First-principles data

Calculations on rhombohedral Cu4 La1 Mg1 Sc2 (space group R-3m, no. 166) with r2SCAN meta-GGA yield a ρλ product along the least favorable axis of 17.6 ×10⁻¹⁶ Ω m². Calculations on trigonal Ce2 Li6 N6 U1 (space group P-31m, no. 162) with r2SCAN meta-GGA yield a net magnetization of 0.00 μB per atom. With r2SCAN meta-GGA, we obtain for CaAgP (space group P-62m) an interband imaginary permittivity ε″ at 0.5 eV of 1.3, an interband imaginary permittivity ε″ at 0.75 eV of 1.2, an interband imaginary permittivity ε″ at 1 eV of 1.5, an interband imaginary permittivity ε″ at 1.25 eV of 1.9, an interband imaginary permittivity ε″ at 1.5 eV of 2.7 and an interband imaginary permittivity ε″ at 2 eV of 5.4. With r²SCAN+U, we obtain for monoclinic Ag2 Cr1 O6 P1 (space group C2/m, no. 12) an electron occupation of the 4d subshell per silver atom of 9.8, an occupied Ag 4d band center relative to the valence band maximum of -2.11 eV, an electron occupation of the 3d subshell per chromium atom of 3.9, an occupied Cr 3d band center relative to the valence band maximum of -4.42 eV, an electron occupation of the 3p subshell per phosphorus atom of 1.0 and an occupied P 3p band center relative to the valence band maximum of -6.44 eV. Calculations on trigonal As2 C2 Hf1 Ti3 (space group P3m1, no. 156) with r2SCAN meta-GGA yield a mean Bader charge on hafnium atoms of 1.79 e, a mean Bader charge on titanium atoms of 1.61 e, a mean Bader charge on carbon atoms of -2.06 e and a mean Bader charge on arsenic atoms of -1.25 e. With r²SCAN+rVV10, we obtain for triclinic C10H14MnN4O8 (space group P-1, no. 2) a m*_h (∥ [01−1]) of 6.8 m0. With r2SCAN meta-GGA, we obtain for tetragonal Ni2 Rh1 Zr1 (space group P4/mmm, no. 123) a density of electronic states at ε_F of 0.64 per eV per atom. With r²SCAN+rVV10, we obtain for WMo2Te4Se2 (space group P3m1) a distance to the convex hull of 65 meV per atom, a cohesion energy of 4.32 eV per atom, a mass per unit volume of 7.82 g/cm³ and a formation energy per atom including spin-orbit coupling of -0.329 eV per atom. Calculations on orthorhombic Al4 Ni1 Pd1 Sr2 (space group Amm2, no. 38) with r2SCAN meta-GGA yield a L* (CIELAB colour) of 71, a redness (a*) of 7, a b* coordinate in CIELAB colour space of 1 and a colour coordinate C* (CIELAB) of 7. Calculations on hexagonal BaAl2O4 (space group P6_3, no. 173) with r²SCAN + spin-orbit coupling yield a spin splitting ΔE_VB of 0.00 meV and a conduction-band spin splitting Δ_c of 0.00 meV. Calculations on KSr3PtO6 (space group R-3c) with r2SCAN meta-GGA yield a net magnetization of 0.09 μB per atom. Calculations on orthorhombic Hf2 O1 (space group Pnnm, no. 58) with r2SCAN meta-GGA yield a L* (CIELAB colour) of 72, a redness (a*) of 1, a b* coordinate in CIELAB colour space of 4 and a colour coordinate C* (CIELAB) of 4.